Compound & Symmetry & Functional & Energy of mixing ΔE_mix (reference states: FeO and NiO, both in space group Fm3̄m) [meV/atom] \\
\hline
tetragonal FeNiO₂ & P4/mmm, tetragonal & PET-OMat-S (machine-learned potential) & 30.00 \\